Simulation summary

We ran r2SCAN ΔSCF on r2SCAN+rVV10 geometries on a surface Zn atom (bonded to 3 O and 2 F; 1.4 Å below the adsorbate-free surface's top heavy atom) beside intact adsorbed iPrOH on wurtzite ZnO(10-10) fluorinated to 11.9 F/nm² (adsorbate coverage of 0.75 per nm²) (remark: its lab check passed, but had no case like this; the surface is metastable, as it has a lower form; a bond of the surface opens) and found that its ΔBE(Zn 2p3/2) vs. the substrate peak is 0.17 eV, its ΔBE_initial(Zn 2p3/2) vs. substrate peak is -0.52 eV and its final-state contribution to the Zn 2p3/2 core-level shift relative to the substrate peak is 0.69 eV.